* Ba4SnGe3O12 (space group P1), -1% biaxial strain in the (001) plane: DFT-HSE06 longest Ge bond length in the first coordination shell 1.829 angstrom, strain along the (001) plane normal 1.332 %
* Ni2Ge3Si (space group Aem2), at 6 GPa: DFT-r2SCAN longest Ge bond length in the first coordination shell 3.088 angstrom, ΔV/V_0 -4.128 %
* Zr3Ni4Ge4 (space group Immm), -1.2% biaxial strain in the (001) plane: DFT-r2SCAN longest Ge bond length in the first coordination shell 2.863 angstrom, strain along the (001) plane normal 0.791 %
* HfTiGe2O8 (space group Imm2): DFT-HSE06 longest Ge bond length in the first coordination shell 2.005 angstrom
* La3Rh4Ge4 (space group Immm), +3% biaxial strain in the (001) plane: DFT-r2SCAN longest Ge bond length in the first coordination shell 2.530 angstrom, strain along the (001) plane normal -2.837 %
* Be2SnGePAs3 (space group P1), at 1.5 GPa: DFT-HSE06 longest Ge bond length in the first coordination shell 2.438 angstrom, ΔV/V_0 -1.867 %
* Sn2Si4C5Ge (space group Pmm2): DFT-r2SCAN longest Ge bond length in the first coordination shell 2.445 angstrom
* post-perovskite MgGeO3, +2% biaxial strain in the (100) plane: DFT-r2SCAN longest Ge bond length in the first coordination shell 1.940 angstrom, strain along the (100) plane normal -0.386 %
* W2Si3Ge (space group Amm2), +2.4% uniaxial strain along [100]: DFT-r2SCAN longest Ge bond length in the first coordination shell 2.708 angstrom, average transverse strain -0.300 %
* Co2Ge (space group Pnma), -1.6% uniaxial strain along [010]: DFT-PBEsol longest Ge bond length in the first coordination shell 2.648 angstrom, average transverse strain 0.505 %
* Hg3GeO4 (space group P1), +0.75% biaxial strain in the (100) plane: r²SCAN+D3(BJ) longest Ge bond length in the first coordination shell 1.783 angstrom, strain along the (100) plane normal -0.645 %
* SrAuGe2 (space group Cmcm): DFT-r2SCAN longest Ge bond length in the first coordination shell 2.683 angstrom
* C54 TiGe2 (space group Fddd), -1.5% uniaxial strain along [010]: DFT-r2SCAN longest Ge bond length in the first coordination shell 2.898 angstrom, average transverse strain 0.126 %
* SnIn2GeP4 (space group Fmm2), +3% biaxial strain in the (001) plane: DFT-r2SCAN longest Ge bond length in the first coordination shell 2.377 angstrom, strain along the (001) plane normal -4.574 %
* Ag2GeS3 (space group Cmc21), +2.4% biaxial strain in the (100) plane: DFT-HSE06 longest Ge bond length in the first coordination shell 2.371 angstrom, strain along the (100) plane normal -2.684 %
* PbGe2Cl6 (space group C2/m), -1% uniaxial strain along [100]: r²SCAN+rVV10 longest Ge bond length in the first coordination shell 2.371 angstrom
* TiTa2Ge6 (space group C222): DFT-r2SCAN longest Ge bond length in the first coordination shell 2.910 angstrom
* Ca2CuGe2 (space group C2/m), +1% uniaxial strain along [100]: DFT-r2SCAN longest Ge bond length in the first coordination shell 3.269 angstrom, average transverse strain -0.200 %
* GeSiC (space group Ima2), at 3 GPa: DFT-r2SCAN longest Ge bond length in the first coordination shell 2.134 angstrom, ΔV/V_0 -2.720 %
* Zr4Ir4Si3Ge (space group Pm), -3% uniaxial strain along [100]: DFT-r2SCAN longest Ge bond length in the first coordination shell 2.829 angstrom, average transverse strain 0.863 %
* PbGe3Si14C2 (space group Pm), -2% biaxial strain in the (100) plane: DFT-r2SCAN longest Ge bond length in the first coordination shell 2.394 angstrom, strain along the (100) plane normal 1.595 %